Simulation summary

| Formula | Space group | Method | Result |
|---|---|---|---|
| potassium lithium selenide KLiSe | P6<sub>3</sub>/mmc | r2SCAN+rVV10 | frequency of the lowest-lying optical mode 73 cm-1; top of the phonon spectrum at Γ with the LO–TO correction applied 410 cm-1; combined spectral width of the hyperbolic regions 91 cm-1 |
| Cu<sub>2</sub>ZrSeI<sub>4</sub> | I4 | r2SCAN+rVV10 | frequency of the lowest-lying optical mode 53 cm-1; top of the phonon spectrum at Γ with the LO–TO correction applied 283 cm-1 |
| digallium trisulfide | Pmmn | r2SCAN+rVV10 | frequency of the lowest-lying optical mode 40 cm-1; top of the phonon spectrum at Γ with the LO–TO correction applied 445 cm-1; combined spectral width of the hyperbolic regions 139 cm-1 |
| ThO(CO3) | Pmm2 | r2SCAN+rVV10 | frequency of the lowest-lying optical mode 105 cm-1; top of the phonon spectrum at Γ with the LO–TO correction applied 1617 cm-1; combined spectral width of the hyperbolic regions 711 cm-1 |